Calculated properties

Y3Sc2InN6 in P3m1 by PET-OMat-S (machine-learned potential) -> bulk modulus 163 GPa